Simulation summary

| crystal | symmetry | case | theory | remark | result |
|---|---|---|---|---|---|
| rhodium silicide | Pnma | interstitial O diffusion, along [010], the fastest diffusion direction | r2SCAN+rVV10 + harmonic transition-state theory on rescaled r2SCAN geometries and vibrations | not checked against measurements; rough, as the barrier is comparable to kT | log₁₀ D (D in m²/s) at 100 °C -8.1; log₁₀ D (D in m²/s) at 400 °C -7.4; log₁₀ D (D in m²/s) at 800 °C -7.1; apparent activation energy of the diffusion coefficient at 400 °C 0.12 eV; common logarithm of the diffusion frequency factor D₀ in m²/s at 400 °C -6.5 |
| titanium disilicide | Fddd | interstitial C diffusion, minimum-D direction [001], a = shortest axis, c = longest axis | r2SCAN + harmonic transition-state theory | not checked against measurements; the barrier for three-dimensional diffusion is at rougher settings | log₁₀ D (D in m²/s) at 100 °C -20.8; log₁₀ D (D in m²/s) at 400 °C -14.4; log₁₀ D (D in m²/s) at 800 °C -11.5; apparent activation energy of the diffusion coefficient at 400 °C 1.06 eV; common logarithm of the diffusion frequency factor D₀ in m²/s at 400 °C -6.5 |
| RhAl | Pm-3m | F migration by the interstitial mechanism | r2SCAN + harmonic transition-state theory | not checked against measurements; most of the impurity would be trapped at vacancies, so a measured diffusivity would be lower | log₁₀ D (D in m²/s) at 100 °C -15.0; log₁₀ D (D in m²/s) at 400 °C -11.2; log₁₀ D (D in m²/s) at 800 °C -9.4; apparent activation energy of the diffusion coefficient at 400 °C 0.63 eV; common logarithm of the diffusion frequency factor D₀ in m²/s at 400 °C -6.5 |
| excess oxygen atom in a-TiSi | - | mean of per-cell values, not corrected for tunneling | PBEsol + harmonic transition-state theory on rescaled r2SCAN geometries and vibrations | not checked against measurements; a site's energy may be too low, if the glass itself settled; a most stable site has a host atom moved to another place, and a lower one may have been missed; for H in metallic glasses such barriers are mostly above the measured ones; a learned potential made the glass; may be off by several orders of magnitude | log10 diffusivity (m²/s, 25 °C) -39.7; log10 diffusivity (m²/s, 100 °C) -33.1; log10 diffusivity (m²/s, 400 °C) -21.3 |